Computed values

[PBE] Ca2CuGe (Amm2): mean density of states in a window of roughly ±0.2 eV centred on E_F = 0.567 states/eV per atom, average v_F = 3.730 10⁵ m/s